Formula, Space group, System, Functional, Remark, Result
α-cristobalite SiO2(101) with a surface Si–CH3 density of 4.9 nm⁻², -, "O atom (in CO2; bonded to C, and to Si of the surface) of reacted CO2 (turned into C2H3O2 (with CH3 from the slab, on Si)), at a coverage of 0.61/nm²", r2SCAN+rVV10, other products may be lower, bond length d(O-C) 1.36 angstrom; O–Si(surf) bond length 1.67 angstrom; height above the topmost non-hydrogen atom of the adsorbate-free surface -0.7 angstrom
H-terminated Si(100)-(2×1) (one H per dimer atom), -, "O atom (in C5H13AlO; bonded to C and Al, and to Si of the surface) of reacted AlMe2(OiPr) (inserted into a surface Si-Si bond), at a coverage of 0.85/nm²", r2SCAN+rVV10, other products may be lower, bond length d(O-C) 1.50 angstrom; bond length d(O-Al) 1.92 angstrom; O–Si(surf) bond length 1.72 angstrom; height above the topmost non-hydrogen atom of the adsorbate-free surface 1.6 angstrom
4H-SiC, "P6_3mc, #186", "pair made of Si-site Mg and interstitial O, 4H polytype, -2 charge state, C1 symmetry", r2SCAN, -, bond length r(O–C) in the defect centre 1.414 angstrom; net μ_spin 0 μ_B
"hydroxylated monoclinic HfO2(-111), with 2.3 terminal OH and 2.3 bridging OH per nm²", -, "O atom (bonded to C, and to Hf of the surface) of intact adsorbed MeCHO, coverage 0.76 per nm²", r2SCAN+rVV10, a bond of the surface opens, bond length d(O-C) 1.37 angstrom; O–Hf(surf) bond length 2.03 angstrom; height above the topmost non-hydrogen atom of the adsorbate-free surface 0.2 angstrom